Calculated properties

1. BaSn2O3 [Pca21], As substituting for O (site 2 of 3), 1 in 12: r2SCAN meta-GGA a 10.17 Å, unit cell dimension b 8.619 Å, c lattice constant 5.923 Å, average nearest-neighbor distance at the 2-coordinate dopant site 2.572 Å, volume change per atom 5.899 %
2. orthorhombic barium bismuth oxide BaBi2O6 [Fddd, no. 70], substitutional Mo impurity at the Bi site, 1 in 8: r2SCAN meta-GGA a 7.916 Å, unit cell dimension b 8.100 Å, c lattice constant 19.27 Å, average nearest-neighbor distance at the 6-coordinate dopant site 1.936 Å, volume change per atom -1.157 %
3. C15 TaCo2 [Fd-3m], Nb substituting for Co, 1 in 16: r2SCAN meta-GGA a 6.825 Å, average nearest-neighbor distance at the 6-coordinate dopant site 2.469 Å, volume change per atom 3.082 %
4. ordered inverse spinel magnesium orthotitanate, substitutional Zr impurity at the Ti site, 1 in 4: r2SCAN meta-GGA a 6.025 Å, c lattice constant 8.459 Å, average nearest-neighbor distance at the 6-coordinate dopant site 2.088 Å, volume change per atom 2.532 %
5. WCo2Al [P4/mmm]: r2SCAN meta-GGA a 2.707 Å, c lattice constant 6.552 Å, density 11.37 g cm⁻³, average nearest-neighbor distance 2.477 Å, minimum nearest-neighbour distance 2.432 Å
6. tetragonal C1 Ca1 Ge2 Mo2 [P4/mmm, no. 123], substitutional N impurity at the C site, 1 in 4: r2SCAN meta-GGA a 4.180 Å, c lattice constant 5.673 Å, average nearest-neighbor distance at the 4-coordinate dopant site 2.087 Å, volume change per atom -0.447 %
7. monoclinic Br1 Li1 O2 Po1 [P21/m, no. 11]: r2SCAN meta-GGA a 6.346 Å, unit cell dimension b 4.102 Å, c lattice constant 7.191 Å, density 5.816 g cm⁻³, average nearest-neighbor distance 2.133 Å, β angle of the conventional unit cell 90.60 deg
8. tetragonal calcium copper nitride Ca2CuN2 [I4/mmm, no. 139], substitutional Ag impurity at the Cu site, 1 in 9: r2SCAN meta-GGA a 3.529 Å, c lattice constant 12.39 Å, average nearest-neighbor distance at the 2-coordinate dopant site 2.019 Å, volume change per atom 0.745 %
9. M'-LuTaO4 [P2/c], Au substituting for Ta, 1 in 4: r2SCAN meta-GGA a 5.034 Å, unit cell dimension b 5.547 Å, c lattice constant 5.287 Å, average nearest-neighbor distance at the 6-coordinate dopant site 2.013 Å, volume change per atom 2.382 %
10. rhombohedral Bi2Se3 [R-3m], Pt substituting for Bi, 1 in 14: r²SCAN+rVV10 a 4.122 Å, c lattice constant 29.00 Å, average nearest-neighbor distance at the 6-coordinate dopant site 2.592 Å, volume change per atom -2.023 %
11. orthorhombic C1 Ge5 Si6 [C222, no. 21]: DFT (PBEsol) a 5.334 Å, unit cell dimension b 15.93 Å, c lattice constant 5.343 Å
12. orthorhombic tungsten titanium molybdenum sulfide WTiMo2S8 [Imm2, no. 44]: r²SCAN+D3(BJ) a 3.194 Å, unit cell dimension b 24.41 Å, c lattice constant 5.579 Å
13. tetragonal dysprosium iron silicide DyFeSi [P4/nmm, no. 129]: DFT (PBEsol) a 3.972 Å, c lattice constant 6.425 Å, density 8.073 g cm⁻³, average nearest-neighbor distance 2.488 Å, mean bond length at the Dy site for 10-fold coordination 2.962 Å [measured: a = 3.961, c = 6.745 Å (PbFCl type)]
14. RuRhGa2 [P4/mmm]: r2SCAN meta-GGA a 4.227 Å, c lattice constant 3.011 Å
15. rock-salt gallium nitride, substitutional Sb impurity at the Ga site, 1 in 27: r2SCAN meta-GGA a 4.254 Å, average nearest-neighbor distance at the 6-coordinate dopant site 2.193 Å, volume change per atom 2.645 %
16. rhombohedral Co-Cu compound CoCu6 [R-3, no. 148]: r2SCAN meta-GGA a 6.702 Å, c lattice constant 6.199 Å, density 9.093 g cm⁻³, average nearest-neighbor distance 2.529 Å, mean bond length at the Co site for 12-fold coordination 2.533 Å
17. tetragonal Ba-Ga compound BaGa4 [I4/mmm, no. 139], substitutional Ca impurity at the Ba site, 1 in 5: r2SCAN meta-GGA a 4.522 Å, c lattice constant 10.71 Å, average nearest-neighbor distance at the 16-coordinate dopant site 3.447 Å, volume change per atom -2.122 %
18. rhombohedral copper cobalt titanium sulfide Cu2CoTi3S8 [R-3m, no. 166], substitutional P impurity at the S site (next to 1 Cu and 3 Ti), 1 in 16: r2SCAN meta-GGA a 6.954 Å, c lattice constant 17.28 Å, average nearest-neighbor distance at the 4-coordinate dopant site 2.365 Å, volume change per atom -0.085 %
19. monoclinic ordered Mg0.5Cd0.25Zn0.25O [Cm, no. 8]: HSE06 hybrid DFT a 12.11 Å, unit cell dimension b 3.336 Å, c lattice constant 5.806 Å, density 4.667 g cm⁻³, average nearest-neighbor distance 1.999 Å, β angle of the conventional unit cell 118.2 deg
20. monoclinic ordered Hg0.4Zn0.6Se [Cm, no. 8], substitutional Fe impurity at the Zn site (site 1 of 3), 1 in 9: r2SCAN meta-GGA a 7.146 Å, unit cell dimension b 4.139 Å, c lattice constant 17.28 Å, average nearest-neighbor distance at the 4-coordinate dopant site 2.479 Å, volume change per atom 0.083 %
21. orthorhombic Ta-Mo compound Ta3Mo [Immm, no. 71]: r2SCAN meta-GGA a 3.241 Å, unit cell dimension b 4.635 Å, c lattice constant 9.246 Å, density 15.27 g cm⁻³, average nearest-neighbor distance 2.760 Å, minimum nearest-neighbour distance 2.738 Å
22. Mo4STe7 [P1]: r²SCAN+rVV10 a 3.492 Å, unit cell dimension b 6.044 Å, c lattice constant 14.51 Å
23. Sr4Pd5Zn3 [P-6m2], Mg substituting for Zn (site 2 of 2), 1 in 9: r2SCAN meta-GGA a 4.429 Å, c lattice constant 16.95 Å, average nearest-neighbor distance at the 3-coordinate dopant site 2.616 Å, volume change per atom 0.922 %
24. trirutile zinc tantalate, substitutional Ni impurity at the Zn site, 1 in 4: HSE06 hybrid DFT a 4.741 Å, c lattice constant 9.168 Å, average nearest-neighbor distance at the 6-coordinate dopant site 2.098 Å, volume change per atom -0.393 %
25. monoclinic ordered In0.5Ga0.5P0.5As0.5 [P2, no. 3], substitutional Cd impurity at the In site (site 1 of 2), 1 in 6: r2SCAN meta-GGA a 5.728 Å, unit cell dimension b 5.841 Å, c lattice constant 9.097 Å, average nearest-neighbor distance at the 4-coordinate dopant site 2.566 Å, volume change per atom -0.283 %
26. AuCu2InSn4 [P-3m1], Ni substituting for Cu, 1 in 8: r2SCAN meta-GGA a 4.341 Å, c lattice constant 10.72 Å, average nearest-neighbor distance at the 8-coordinate dopant site 2.680 Å, volume change per atom -0.768 %
27. orthorhombic LaInO3 [Pnma], Se substituting for O (4-fold site), 1 in 24: HSE06 hybrid DFT a 5.917 Å, unit cell dimension b 8.499 Å, c lattice constant 5.785 Å, average nearest-neighbor distance at the 4-coordinate dopant site 2.674 Å, volume change per atom 3.940 %
28. orthorhombic Ge1 Pd1 Ru1 Si1 [Pmn21, no. 31], substitutional Pb impurity at the Si site, 1 in 8: r2SCAN meta-GGA a 3.217 Å, unit cell dimension b 5.712 Å, c lattice constant 6.555 Å, average nearest-neighbor distance at the 8-coordinate dopant site 2.728 Å, volume change per atom 2.967 %
29. cubic ordered Sr0.25Ca0.75O [Pm-3m, no. 221], substitutional Lu impurity at the Sr site, 1 in 4: r2SCAN meta-GGA a 4.859 Å, average nearest-neighbor distance at the 6-coordinate dopant site 2.270 Å, volume change per atom -2.539 %
30. tetragonal ordered Mg0.25Cd0.5Hg0.25Se [I-42m, no. 121], substitutional Bi impurity at the Mg site, 1 in 4: r2SCAN meta-GGA a 6.164 Å, c lattice constant 12.32 Å, average nearest-neighbor distance at the 4-coordinate dopant site 2.835 Å, volume change per atom 3.293 %
31. orthorhombic potassium gold phosphide K2AuP [Cmcm, no. 63], substitutional Bi impurity at the P site, 1 in 8: r2SCAN meta-GGA a 9.892 Å, unit cell dimension b 7.407 Å, c lattice constant 6.372 Å, average nearest-neighbor distance at the 2-coordinate dopant site 2.731 Å, volume change per atom 4.021 %
32. orthorhombic Sr-Pd-Cu-Sn compound Sr2PdCu3Sn4 [C222, no. 21]: r2SCAN meta-GGA a 6.461 Å, unit cell dimension b 6.492 Å, c lattice constant 10.70 Å